At the r2SCAN with independent particles and G0W0's gap level, HNZn (Cc) (gap: G0W0, wavelength: 589, thickness: 500) shows a polarization anisotropy of the absorption onset of 0.96 eV, an α(589 nm) of 0.00 per μm, a maximum theoretical power conversion efficiency (PCE) of a solar absorber layer 500 nm thick of 11.4 % and an ε∞ (IPA) of 4.13. At the r2SCAN with independent particles and HSE06's gap level, perovskite SrHfS3 (Pnma) (gap: HSE06, wavelength: 450, thickness: 500) shows a polarization anisotropy of the absorption onset of 0.03 eV, an α(450 nm) of 15.93 per μm, a maximum theoretical power conversion efficiency (PCE) of a solar absorber layer 500 nm thick of 14.5 % and an ε∞ (IPA) of 7.03. According to r2SCAN with independent particles and G0W0's gap, NaP2ScSe6 (P-31c) (gap: G0W0, wavelength: 365, thickness: 500) has a polarization anisotropy of the absorption onset of 0.03 eV, an α(365 nm) of 0.00 per μm, an ε∞ (IPA) of 5.72 and an Abbe number Vd of 12.9. At the r2SCAN+rVV10 with independent particles and HSE06's gap level, BrO4SSc (C2/c) (gap: HSE06, wavelength: 589, thickness: 500) shows a polarization anisotropy of the absorption onset of 0.30 eV, an α(589 nm) of 0.00 per μm, an ε∞ (IPA) of 3.17 and an Abbe number Vd of 31.9. According to r2SCAN with independent particles and HSE06's gap, chalcopyrite-type P2SiZn (gap: HSE06, wavelength: 589, thickness: 500) has a polarization anisotropy of the absorption onset of 0.08 eV, an α(589 nm) of 0.00 per μm, a maximum theoretical power conversion efficiency (PCE) of a solar absorber layer 500 nm thick of 3.8 % and an ε∞ (IPA) of 9.04. Experimentally, it has an electronic permittivity of 9.26 (in the basal plane, 300 K, infrared reflectivity). At the r2SCAN with independent particles and G0W0's gap level, La2S2Se (Pnma) (gap: G0W0, wavelength: 589, thickness: 500) shows a polarization anisotropy of the absorption onset of 0.37 eV, an α(589 nm) of 0.03 per μm, a maximum theoretical power conversion efficiency (PCE) of a solar absorber layer 500 nm thick of 9.1 % and an ε∞ (IPA) of 6.67.